DFT results

a (001)-oriented PdSb₂ surface (space group C2/c, No. 15) (15.0 Å thick layer) was studied in DFT-PBEsol, where its average nearest-neighbor distance ⟨d_NN⟩ equals 2.618 angstrom, its slab thickness between the outermost nuclei equals 13.37 angstrom and its closest atom–atom distance equals 2.559 angstrom.
a (11-20)-oriented ordered Sc₀.₅Al₀.₅N surface (space group R3m, No. 160) (6.6 Å thick layer) was studied in DFT-r2SCAN, where its average nearest-neighbor distance ⟨d_NN⟩ equals 1.894 angstrom, its slab thickness between the outermost nuclei equals 5.137 angstrom and its closest atom–atom distance equals 1.812 angstrom.
Within DFT-PBEsol, a (110)-oriented pyrite-type Se₂Zn surface (space group Pa-3, No. 205) (8.8 Å thick layer) is found to have an average nearest-neighbor distance ⟨d_NN⟩ of 2.429 angstrom, a slab thickness between the outermost nuclei of 8.716 angstrom and a closest atom–atom distance of 2.368 angstrom.
a (11-20)-oriented ordered In₀.₅Ga₀.₅Sb surface (space group P3m1, No. 156) (8.9 Å thick layer) was studied in DFT-PBEsol, where its average nearest-neighbor distance ⟨d_NN⟩ equals 2.682 angstrom, its slab thickness between the outermost nuclei equals 7.545 angstrom and its closest atom–atom distance equals 2.616 angstrom.
a (110)-oriented AlCoCu surface (space group F-43m, No. 216) (9.8 Å thick layer) was studied in DFT-PBE, where its average nearest-neighbor distance ⟨d_NN⟩ equals 2.374 angstrom, its slab thickness between the outermost nuclei equals 8.247 angstrom and its closest atom–atom distance equals 2.218 angstrom.
a (110)-oriented B₆Sr surface (space group Pm-3m, No. 221) (11.8 Å thick layer) was studied in DFT-r2SCAN, where its average nearest-neighbor distance ⟨d_NN⟩ equals 1.875 angstrom, its slab thickness between the outermost nuclei equals 10.58 angstrom and its closest atom–atom distance equals 1.610 angstrom.
Within DFT-PBE, a (110)-oriented Sb₂SnZn surface (space group I-42d, No. 122) (4.5 Å thick layer) is found to have an average nearest-neighbor distance ⟨d_NN⟩ of 2.700 angstrom, a slab thickness between the outermost nuclei of 3.031 angstrom and a closest atom–atom distance of 2.633 angstrom.
a (010)-oriented CNbSTa surface (space group Imm2, No. 44) (9.5 Å thick layer) was studied in DFT-PBEsol, where its average nearest-neighbor distance ⟨d_NN⟩ equals 2.262 angstrom, its slab thickness between the outermost nuclei equals 8.173 angstrom and its closest atom–atom distance equals 2.110 angstrom.
Within DFT-r2SCAN, a (010)-oriented P₄Sr₃ surface (space group Fdd2, No. 43) (12.9 Å thick layer) is found to have an average nearest-neighbor distance ⟨d_NN⟩ of 2.582 angstrom, a slab thickness between the outermost nuclei of 11.42 angstrom and a closest atom–atom distance of 2.219 angstrom.
Within DFT-PBEsol, a (0001)-oriented CNZr₃ surface (space group R-3, No. 148) (15.8 Å thick layer) is found to have an average nearest-neighbor distance ⟨d_NN⟩ of 2.212 angstrom, a slab thickness between the outermost nuclei of 14.25 angstrom and a closest atom–atom distance of 2.084 angstrom.
The (001) surface of rock-salt YS (space group Fm-3m) (8.3 Å film) was studied in DFT-PBE, where its average nearest-neighbor distance ⟨d_NN⟩ equals 2.677 angstrom, its slab thickness between the outermost nuclei equals 5.891 angstrom and its closest atom–atom distance equals 2.574 angstrom.
Within DFT-PBE, the (0001) surface of β-Sn3N4 (space group P63/m) (5.2 Å film) is found to have an average nearest-neighbor distance ⟨d_NN⟩ of 2.029 angstrom, a slab thickness between the outermost nuclei of 4.710 angstrom and a closest atom–atom distance of 1.963 angstrom.